{"compound": "monoclinic MnIn₂SbSe₆", "space_group": "C2/c, no. 15", "method": "r2SCAN+rVV10", "average Bader charge of Mn [e]": 1.21, "average Bader charge of In [e]": 1.13, "average Bader charge of Sb [e]": 1.09, "average Bader charge of Se [e]": -0.76}
{"compound": "triclinic C₁₀H₈Cl₂CoN₂", "space_group": "P1̄, no. 2", "method": "r2SCAN+rVV10", "average Bader charge of N [e]": -1.33, "average Bader charge of H [e]": 0.10, "average Bader charge of Co [e]": 1.24, "average Bader charge of C [e]": 0.20, "average Bader charge of Cl [e]": -0.68}
{"compound": "NH4NiWSe4", "space_group": "P1", "method": "r2SCAN+rVV10", "average Bader charge of N [e]": -1.14, "average Bader charge of H [e]": 0.48, "average Bader charge of Ni [e]": 0.37, "average Bader charge of W [e]": 1.36, "average Bader charge of Se [e]": -0.63}
{"compound": "CaScAg6", "space_group": "C2/m", "method": "r2SCAN", "average Bader charge of Ca [e]": 1.37, "average Bader charge of Sc [e]": 1.59, "average Bader charge of Ag [e]": -0.49}
{"compound": "tetragonal Zr₂IrSi₂", "space_group": "P4/mbm, no. 127", "method": "r2SCAN", "average Bader charge of Zr [e]": 1.47, "average Bader charge of Ir [e]": -1.95, "average Bader charge of Si [e]": -0.50}
{"compound": "orthorhombic Y₂Ir₅Zn₅", "space_group": "Pmmm, no. 47", "method": "r2SCAN", "average Bader charge of Y [e]": 1.86, "average Bader charge of Ir [e]": -0.96, "average Bader charge of Zn [e]": 0.22}
{"compound": "Ac3Ga5SnO14", "space_group": "P321", "method": "r2SCAN", "average Bader charge of Ga [e]": 1.91, "average Bader charge of Ac [e]": 2.36, "average Bader charge of Sn [e]": 2.57, "average Bader charge of O [e]": -1.37}
{"compound": "Sc6Ga2ON", "space_group": "Fm-3m", "method": "r2SCAN", "average Bader charge of Sc [e]": 1.41, "average Bader charge of Ga [e]": -2.37, "average Bader charge of O [e]": -1.60, "average Bader charge of N [e]": -2.11}
{"compound": "hexagonal La₃CoAlS₇", "space_group": "P6₃, no. 173", "method": "r2SCAN", "average Bader charge of La [e]": 1.96, "average Bader charge of Co [e]": 0.95, "average Bader charge of Al [e]": 2.35, "average Bader charge of S [e]": -1.31}
{"compound": "monoclinic Y₂PdGa₂", "space_group": "C2/m, no. 12", "method": "r2SCAN", "average Bader charge of Y [e]": 1.65, "average Bader charge of Pd [e]": -1.37, "average Bader charge of Ga [e]": -0.96}
{"compound": "tetragonal Na₂CuNbS₄", "space_group": "P4̄2m, no. 111", "method": "r2SCAN+rVV10", "average Bader charge of Na [e]": 0.87, "average Bader charge of Cu [e]": 0.49, "average Bader charge of Nb [e]": 1.83, "average Bader charge of S [e]": -1.02}
{"compound": "monoclinic AgSbSe₂", "space_group": "C2/c, no. 15", "method": "r2SCAN+rVV10", "average Bader charge of Ag [e]": 0.34, "average Bader charge of Sb [e]": 0.96, "average Bader charge of Se [e]": -0.65}
{"compound": "BGO (Bi₄Ge₃O₁₂)", "method": "r2SCAN", "average Bader charge of Bi [e]": 2.04, "average Bader charge of Ge [e]": 2.46, "average Bader charge of O [e]": -1.30}
{"compound": "tetragonal MgPd₄Al₃", "space_group": "P4/mmm, no. 123", "method": "r2SCAN", "average Bader charge of Mg [e]": 1.61, "average Bader charge of Pd [e]": -1.69, "average Bader charge of Al [e]": 1.72}
{"compound": "monoclinic KSnBrF₂", "space_group": "P2₁/m, no. 11", "method": "r2SCAN+rVV10", "average Bader charge of K [e]": 0.87, "average Bader charge of Sn [e]": 1.51, "average Bader charge of Br [e]": -0.75, "average Bader charge of F [e]": -0.81}
{"compound": "Sc6ZrIn", "space_group": "P4/mmm", "method": "r2SCAN", "average Bader charge of Sc [e]": 0.79, "average Bader charge of Zr [e]": -2.44, "average Bader charge of In [e]": -2.31}